Simulation summary

We ran HSE06 hybrid DFT on a Pt-for-Al substitution (PtAl) in wurtzite AlN in P63mc (charge -2, spin 1/2, about C1 symmetry, nucleus: N with 4 Al at 1.88 to 1.91 Å, 3.21 Å from the atom with the most spin) and found that its ¹⁴N isotropic hyperfine coupling constant is 6.80 MHz, its axial part b of the ¹⁴N hyperfine interaction (A∥ = a_iso + 2b) is 1.04 MHz, its ∫(ρ↑ − ρ↓) dV over the atom's Voronoi cell is 0.022 electrons, its local s-channel spin population (PAW-sphere projection) is 0.002 electrons and its l = 1 component of the spin population in the atom's PAW sphere is 0.012 electrons.
We ran DD-PBE0 on HSE06 geometries on a Cr-for-Si substitution (CrSi) in sinoite (Si2N2O) (charge 0, spin 1, about C1 symmetry, nucleus: N with 2 Si at 1.71 to 1.72 Å and 1 Cr at 1.82 Å, 1.82 Å from the atom with the most spin) and found that its ¹⁴N isotropic hyperfine coupling constant is -6.05 MHz, its axial part b of the ¹⁴N hyperfine interaction (A∥ = a_iso + 2b) is -0.65 MHz, its ¹⁴N quadrupole coupling constant e²qQ/h is -1.48 MHz and its ∫(ρ↑ − ρ↓) dV over the atom's Voronoi cell is -0.009 electrons.
We ran r2SCAN on HSE06 geometries on a Ru-for-Ga substitution (RuGa) in wurtzite GaN in P63mc (charge +2, spin 1/2, about Cs symmetry, nucleus: N with 1 Ru at 1.88 Å and 3 Ga at 2.02 to 2.07 Å, 1.88 Å from the atom with the most spin) (remark: in a test radical the isotropic part was over 25% off the all-electron value) and found that its ¹⁴N isotropic hyperfine coupling constant is 3.44 MHz and its axial part b of the ¹⁴N hyperfine interaction (A∥ = a_iso + 2b) is 3.99 MHz.
We ran HSE06 hybrid DFT on the B-B pair (BN–BN) in h-BN (at the measured lattice, charge +1, spin 1/2, about Cs symmetry, nucleus: N with 3 B at 1.45 Å, 3.56 Å from the atom with the most spin, mean of 2 alike) and found that its ¹⁴N isotropic hyperfine coupling constant is 2.71 MHz, its axial part b of the ¹⁴N hyperfine interaction (A∥ = a_iso + 2b) is 1.65 MHz, its ¹⁴N quadrupole coupling constant e²qQ/h is 0.10 MHz, its η_EFG is 0.05, its ∫(ρ↑ − ρ↓) dV over the atom's Voronoi cell is 0.030 electrons and its local s-channel spin population (PAW-sphere projection) is 0.001 electrons.